First-principles data

IBr3 [P-1] (on the lattice of ICl3) was studied in r2SCANh, where its calculated direct band gap equals 1.942 eV.